Calculated properties

We ran r²SCAN+rVV10 on O2 adsorbed on bare W(110) (coverage 0.88 per nm², intact) (remark: at best metastable, as a reacted form is lower in r2SCAN+rVV10) and found that its shortest adsorbate–surface O–W distance is 1.82 angstrom and its maximum adsorption-induced O–O bond length change is 0.067 angstrom.